compound, space group, functional, result
CaAg₂InS₄, "I4̄2m, #121", DFT (r2SCAN), mean Bader basin volume V_Bader of Ag 20.6 Å³; mean Bader basin volume V_Bader of Ca 14.3 Å³; mean Bader basin volume V_Bader of In 16.9 Å³; mean Bader basin volume V_Bader of S 26.1 Å³
Nb₄Au₂CN, "P3̄m1, #164", DFT (r2SCAN), DOS at EF 0.49 per eV per atom
Ba4CaB3N6, Im-3m, DFT (r2SCAN), DOS at EF 0.71 per eV per atom
Hf₂Ti₃Ni₂, "C2/m, #12", DFT (r2SCAN), total magnetic moment per atom 0.00 Bohr magnetons per atom
Rh₂Ga₅, "C2/c, #15", DFT (r2SCAN), DOS at EF 0.21 per eV per atom
CsBe₂InF₈, "C2/m, #12", DFT (r2SCAN), calculated E_gap 6.09 eV
RbKGeSe₂S, "C2/m, #12", r2SCAN with spin–orbit coupling, r2SCAN gap with SOC 2.09 eV
Ag₂PuBr₈, "C2/m, #12", r2SCAN+rVV10, mh* (DOS) 3.0 m_0; 300 K effective density of valence-band states NV 1.3e+20 cm⁻³; splitting between the top valence band and the next same-spin band 0.00 eV
Sc₃O₃N, "P2₁/m, #11", DFT (r2SCAN), modulus of rigidity 105 GPa; tensile modulus 266 GPa; Poisson coefficient 0.26; ρ 4.07 g/cm³; bulk modulus B 187 GPa; Ranganathan–Ostoja-Starzewski anisotropy index 0.49
TlCuZrTeS₂, "Cmcm, #63", r2SCAN+rVV10, S 3p projected DOS at the Fermi level (states/eV per S atom) 0.010
Ca2Pt3AuGa4, P-4m2, DFT (r2SCAN), "ε″ (interband, 0.5 eV) 98; ε″ (interband, 0.75 eV) 75; ε″ (interband, 1 eV) 44; ε″ (interband, 1.25 eV) 25; ε″ (interband, 1.5 eV) 19; ε″ (interband, 2 eV) 11"
LaPd₃Au₉, "C2/m, #12", hybrid DFT (HSE06), calculated E_gap 0.00 eV
RuPS, "P2₁, #4", DFT (r2SCAN), mean Bader basin volume V_Bader of Ru 14.0 Å³; mean Bader basin volume V_Bader of P 14.8 Å³; mean Bader basin volume V_Bader of S 16.5 Å³
CaPdAu11, C2/m, DFT (r2SCAN), DOS at EF 0.27 per eV per atom
Au6InGe2, C2/m, DFT (r2SCAN), real permittivity ε′ at 633 nm -22; ε2 at 633 nm 23
Sr₂PdAu₃As₄, "P4̄m2, #115", DFT (r2SCAN), real permittivity ε′ at 633 nm -1.3; ε2 at 633 nm 9.1